Calculated properties

LDA run on monoclinic In₃GaAs₃Sb (#8) finished: calculated band-gap energy = 0.00 eV
PBEsol run on Y3MnAl3SiGe (P-6), spins alternating (0001) planes finished: calculated band-gap energy = 0.00 eV
B1WC run on trigonal RuAgF₆ (#163), pressure: 20 GPa finished: calculated band-gap energy = 1.54 eV
PBEsol run on trigonal Lu₃Cu₃SeS₅ (#157), under +1.5% shear between [1-100] and [11-20] finished: calculated band-gap energy = 1.15 eV
r2SCAN run on orthorhombic molybdenum diarsenide (#36), pressure: 6 GPa finished: calculated band-gap energy = 0.00 eV; vs experiment: MoAs2 (C2/m) at ambient pressure: band gap = 0 eV (a metal, no gap)
PBEsol+D3(BJ) run on hexagonal Mg₃PN₃ (#194), pressure: 3 GPa finished: calculated band-gap energy = 0.00 eV
r2SCAN run on monoclinic Mg₂Pb₃GeSn₂S₈ (#12), at the lattice parameters of Mg₂Pb₃GeSn₂Se₈ finished: calculated band-gap energy = 0.68 eV
HSE06 run on orthorhombic Mg₂Ge₂P₃As (#38), 50% unlike-species pairs, P1 ordering finished: calculated band-gap energy = 0.00 eV
DD-r²SCANH run on monoclinic Ag₂CaCl₄ (#12) finished: calculated band-gap energy = 5.16 eV
DSH run on trigonal ZrSe₂O₆ (#164), (0001) biaxial strain, ε_∥ = +3%, ε_⊥ = 0 finished: calculated band-gap energy = 6.60 eV
LDA run on trigonal ZrMo₂Si₃C₆ (#156) finished: calculated band-gap energy = 0.00 eV
SCAN run on rhombohedral Ta₂RuCo₃ (#166) finished: calculated band-gap energy = 0.00 eV